Simulation summary

With rev-vdW-DF2, we obtain for Al_Ti in TiSi₂(111) (C54 phase, Si-terminated, site depth 1.8 Å) (unit cell with a < b < c) (remark: this method missed its lab check on pure metals; the clean surface is partly reconstructed) a ΔE_sub (Al from Al(s), Ti to Ti(s)) of 2.43 eV and a solute segregation energy (zero at the corresponding site 4.7 Å deep, negative where this site is more stable) of -0.53 eV. With rev-vdW-DF2, we obtain for Ni_Al antisite 2.1 Å below the Al/Ni-terminated NiAl(110) surface (remark: this method missed its lab check on pure metals) a substitutional defect formation energy E_f (μ_Ni from ferromagnetic bulk Ni, μ_Al from bulk Al) of 1.16 eV and a solute segregation energy (zero at the corresponding site 4.2 Å deep, negative where this site is more stable) of 0.08 eV. Calculations on As in place of one Ir atom 2.2 Å below the stepped Ir(211) surface with rev-vdW-DF2 (remark: this method missed its lab check on pure metals) yield a ΔE for host + AsH₃(g) → host with As in place of one Ir + 3/2 H₂(g) + Ir(s) of 0.26 eV and a solute segregation energy (zero at the corresponding site 4.6 Å deep, negative where this site is more stable) of -0.49 eV. Calculations on Pt-substituted tetragonal WSi₂(112) (Si-terminated, one Si → Pt, site depth 2.5 Å) with RPBE on rescaled rev-vdW-DF2 geometries (remark: the same calculation in rev-vdW-DF2 missed its lab check on pure metals; metastable, as a structure with a displaced host atom lies over 1 eV lower) yield a ΔE_sub (Pt from Pt(s), Si to Si(s)) of 1.41 eV and a solute segregation energy (zero at the corresponding site 4.4 Å deep, negative where this site is more stable) of -0.44 eV. Calculations on the Al₃Sc(111) slab with one Nb atom substituted at the Al site 2.5 Å below its Al/Sc-terminated surface with BEEF-vdW on rescaled rev-vdW-DF2 geometries (remark: the same calculation in rev-vdW-DF2 missed its lab check on pure metals) yield a ΔE_sub (Nb from Nb(s), Al to Al(s)) of 1.00 eV and a solute segregation energy (zero at the corresponding site 4.9 Å deep, negative where this site is more stable) of -0.14 eV. Calculations on an Au atom occupying an Cu site in amorphous Cu₅₀Ta₅₀ (site-averaged) with r2SCAN meta-GGA (remark: not checked against measurements; a learned potential made the glass; only 2 sites gave a value) yield a formation energy of the substitutional atom, bulk Au and Cu references of 0.00 eV. Calculations on an Ru atom occupying an W site in amorphous W₄N (site-averaged) with RPBE on r²SCAN geometries (remark: not checked against measurements; a learned potential made the glass) yield a formation energy of the substitutional atom, bulk Ru and W references of -0.12 eV. Calculations on Hf in place of one Pd atom 4.5 Å below the Pd(111) surface with r²SCAN+rVV10 on rescaled rev-vdW-DF2 geometries (remark: the same calculation in rev-vdW-DF2 missed its lab check on pure metals) yield a ΔE_sub (Hf from Hf(s), Pd to Pd(s)) of -4.36 eV. Calculations on the Ni_Si defect in the topmost plane of the Si-terminated (111) surface of NiSi₂ (relaxed Ni position: off-site) with rev-vdW-DF2 (remark: this method missed its lab check on pure metals) yield a substitutional defect formation energy E_f (μ_Ni from ferromagnetic bulk Ni, μ_Si from bulk Si) of 0.66 eV and a solute segregation energy (zero at the corresponding site 4.6 Å deep, negative where this site is more stable) of 1.12 eV. Calculations on O in place of one Si atom 0.6 Å below the Si-terminated hexagonal MoSi2(10-11) surface (O relaxes off the site) with r²SCAN+rVV10 on rescaled rev-vdW-DF2 geometries (remark: the same calculation in rev-vdW-DF2 missed its lab check on pure metals; metastable, as the impurity lies lower away from the site) yield a substitution energy ΔE_sub (O reservoir: H₂O gas minus H₂, Si reservoir: solid Si) of 0.53 eV and a solute segregation energy (zero at the corresponding site 4.5 Å deep, negative where this site is more stable) of -2.57 eV. With rev-vdW-DF2, we obtain for substitutional Zn on one Si site 0.4 Å below the Si-terminated NbSi₂(10-12) surface (remark: this method missed its lab check on pure metals) a ΔE_sub (Zn from Zn(s), Si to Si(s)) of 0.69 eV and a solute segregation energy (zero at the corresponding site 4.1 Å deep, negative where this site is more stable) of -0.44 eV. Calculations on Ru_Rh in Rh(111) (site depth 2.2 Å) with BEEF-vdW on rescaled rev-vdW-DF2 geometries (remark: the same calculation in rev-vdW-DF2 missed its lab check on pure metals) yield a ΔE_sub (Ru from Ru(s), Rh to Rh(s)) of -0.06 eV and a solute segregation energy (zero at the corresponding site 4.3 Å deep, negative where this site is more stable) of -0.09 eV. With r²SCAN+rVV10 on rescaled rev-vdW-DF2 geometries, we obtain for In in place of one Al atom 2.2 Å below the Al/Rh-terminated RhAl(110) surface (remark: the same calculation in rev-vdW-DF2 missed its lab check on pure metals) a ΔE for host + InH₃(g) → host with In in place of one Al + 3/2 H₂(g) + Al(s) of -0.06 eV and a solute segregation energy (zero at the corresponding site 4.3 Å deep, negative where this site is more stable) of -0.01 eV. Calculations on Pt in place of one Ta atom 0.8 Å below the Si-terminated TaSi2(10-12) surface with BEEF-vdW on rescaled rev-vdW-DF2 geometries (remark: the same calculation in rev-vdW-DF2 missed its lab check on pure metals) yield a ΔE_sub (Pt from Pt(s), Ta to Ta(s)) of 0.21 eV and a solute segregation energy (zero at the corresponding site 4.2 Å deep, negative where this site is more stable) of -1.52 eV. Calculations on the CoSi₂(110) slab with one W atom substituted at the Co site 1.9 Å below its Co/Si-terminated surface with RPBE on rescaled rev-vdW-DF2 geometries (remark: the same calculation in rev-vdW-DF2 missed its lab check on pure metals) yield a formation energy of substitutional W on the Co site, referenced to solid W and ferromagnetic solid Co of 2.46 eV. With r²SCAN+rVV10 on rescaled rev-vdW-DF2 geometries, we obtain for substitutional Ru at the Si site 4.2 Å below the Si-terminated (011) surface of MnP-type RhSi (cell edges b₀ < a₀ < c₀) (remark: the same calculation in rev-vdW-DF2 missed its lab check on pure metals) a ΔE_sub (Ru from Ru(s), Si to Si(s)) of 4.17 eV. Calculations on Zn in place of one Ir atom 2.3 Å below the Al/Ir-terminated IrAl(110) surface with r²SCAN+rVV10 on rescaled rev-vdW-DF2 geometries (remark: the same calculation in rev-vdW-DF2 missed its lab check on pure metals) yield a ΔE_sub (Zn from Zn(s), Ir to Ir(s)) of 1.53 eV and a solute segregation energy (zero at the corresponding site 4.4 Å deep, negative where this site is more stable) of -0.60 eV. Calculations on H_W in W(110) (site depth 2.2 Å) (H sits at the side of the vacancy, whose formation is included) with r²SCAN+rVV10 on rescaled rev-vdW-DF2 geometries (remark: the same calculation in rev-vdW-DF2 missed its lab check on pure metals) yield a substitution energy (H taken from gaseous ½ H2, W returned to solid W) of 3.13 eV and a solute segregation energy (zero at the corresponding site 4.4 Å deep, negative where this site is more stable) of -0.15 eV. With r2SCAN meta-GGA, we obtain for an Cu atom occupying an Ti site in amorphous TiSi (site-averaged) (remark: not checked against measurements; a learned potential made the glass) a formation energy of the substitutional atom, bulk Cu and Ti references of 1.55 eV. With rev-vdW-DF2, we obtain for the CoSi(100) slab with one S atom substituted at the Co site 0.1 Å below its Co/Si-terminated surface (relaxed S position: off-site) (remark: this method missed its lab check on pure metals; the clean slab may be magnetic; metastable, as the impurity lies lower away from the site) a substitution energy E_sub with μ_S = E(H₂S) − E(H₂) in the gas phase and μ_Co from FM bulk Co of -0.30 eV. With r²SCAN+rVV10 on rescaled rev-vdW-DF2 geometries, we obtain for a single Al-for-Ti substitution 1.1 Å under the mixed Si–Ti termination of Ti₅Si₃(0001) (remark: the same calculation in rev-vdW-DF2 missed its lab check on pure metals; the slab may have a lower magnetic state) a ΔE_sub (Al from Al(s), Ti to Ti(s)) of 1.17 eV. Calculations on Zn in place of one Cu atom 2.1 Å below the Cu(111) surface with BEEF-vdW on rescaled rev-vdW-DF2 geometries (remark: the same calculation in rev-vdW-DF2 missed its lab check on pure metals) yield a ΔE_sub (Zn from Zn(s), Cu to Cu(s)) of -0.19 eV and a solute segregation energy (zero at the corresponding site 4.1 Å deep, negative where this site is more stable) of 0.02 eV. Calculations on I in place of one Al atom 5.4 Å below the Al-terminated Al3Ti(110) surface with BEEF-vdW on rescaled rev-vdW-DF2 geometries (remark: the same calculation in rev-vdW-DF2 missed its lab check on pure metals) yield an E_sub (I from HI(g) − ½H₂(g), Al to Al(s)) of 2.17 eV. Calculations on Pt(111) with one top-layer Pt atom replaced by I (relaxed I position: off-site) with RPBE on rescaled rev-vdW-DF2 geometries (remark: the same calculation in rev-vdW-DF2 missed its lab check on pure metals) yield an E_sub (I from HI(g) − ½H₂(g), Pt to Pt(s)) of -0.45 eV and a solute segregation energy (zero at the corresponding site 4.6 Å deep, negative where this site is more stable) of -3.03 eV. With rev-vdW-DF2, we obtain for Sn_Ti in γ-TiAl(110) (Al termination, site depth 4.2 Å) (planes indexed using the cell with four atoms) (remark: this method missed its lab check on pure metals) a substitutional defect formation energy with chemical potentials from solid α-Sn and solid Ti of 0.85 eV. Calculations on Ru in place of one Sc atom 4.8 Å below the Sc-terminated ScSi(010) surface (axes c < a < b) with BEEF-vdW on rescaled rev-vdW-DF2 geometries (remark: the same calculation in rev-vdW-DF2 missed its lab check on pure metals; run without spin, though it may be magnetic) yield a ΔE_sub (Ru from Ru(s), Sc to Sc(s)) of 1.56 eV. Calculations on the N_Pt defect 4.0 Å beneath the Si-terminated (011) surface of PtSi (indexed with b < a < c, N off-site after relaxation) with BEEF-vdW on rescaled rev-vdW-DF2 geometries (remark: the same calculation in rev-vdW-DF2 missed its lab check on pure metals) yield a ΔE for host + NH₃(g) → host with N in place of one Pt + 3/2 H₂(g) + Pt(s) of 2.16 eV. Calculations on the CoAl(110) slab with one Zn atom substituted at the Al site 4.1 Å below its Al/Co-terminated surface with BEEF-vdW on rescaled rev-vdW-DF2 geometries (remark: the same calculation in rev-vdW-DF2 missed its lab check on pure metals) yield a ΔE_sub (Zn from Zn(s), Al to Al(s)) of 1.24 eV. With rev-vdW-DF2, we obtain for the Cu_Ni defect at a site 3.4 Å under the (100) surface of ferromagnetically ordered Ni (remark: this method missed its lab check on pure metals) a formation energy of substitutional Cu on the Ni site, referenced to solid Cu and ferromagnetic solid Ni of 0.17 eV and a solute segregation energy (zero at the corresponding site 5.2 Å deep, negative where this site is more stable) of 0.03 eV. Calculations on substitutional B on one Si site 5.6 Å below the Si-terminated ZrSi₂(021) surface (axes c < a < b) with BEEF-vdW on rescaled rev-vdW-DF2 geometries (remark: the same calculation in rev-vdW-DF2 missed its lab check on pure metals) yield a ΔE for host + BH₃(g) → host with B in place of one Si + 3/2 H₂(g) + Si(s) of -0.33 eV. With r²SCAN+rVV10 on rescaled rev-vdW-DF2 geometries, we obtain for Nb in place of one Ru atom 4.3 Å below the Al-terminated RuAl(100) surface (remark: the same calculation in rev-vdW-DF2 missed its lab check on pure metals) a ΔE_sub (Nb from Nb(s), Ru to Ru(s)) of 0.45 eV. Calculations on Mo on Ta's site in amorphous Ta75Si25 (mean over sites) with r2SCAN meta-GGA (remark: not checked against measurements; a learned potential made the glass) yield a formation energy of the substitutional atom, bulk Mo and Ta references of -0.12 eV.